Crystal  Symmetry  Functional  Result
MnCoRhSi  F$\bar{4}$3m, #216  r²SCAN  largest atom-resolved magnetic moment 3.46 μ_B; saturation magnetisation μ_0M_s 1.20 T; abs(P(E$_{F}$)) 96 %; ferromagnetic stabilization energy relative to the lowest competing magnetic order 203 meV per magnetic atom
Ni2Pt3  I4/mmm  r²SCAN  shear modulus μ 99 GPa; Young's modulus 262 GPa